Simulation summary

Task: estimate the PBEsol result for CsKCdPb (Ama2, orthorhombic).
Answer: bulk modulus 12 GPa

Task: estimate the WC result for PtGaGe (F4̄3m, cubic).
Answer: density of states N(E) averaged over approximately EF ± 0.2 eV 0.332 states/eV per atom and ⟨vF⟩ 9.127 10⁵ m/s

Task: estimate the MACE-MPA-0 (machine-learned potential) result for SrMgZn₃O₅ (Cm, monoclinic) (remark: doubtful: the cell and its end members may not have kept one structure).
Answer: mixing enthalpy with respect to C2/m SrMg₄O₅ and C2/m SrZn₄O₅ -14.77 meV/atom

Q: What does PBEsol+DMFT give for the (100) surface of Fe2Pt2Ni3 (C2/m) (8.1 Å film)?
A: The largest long-lived d-shell local moment in the paramagnetic state is 2.829 μ_B and the largest instantaneous d-electron local moment is 2.965 μ_B.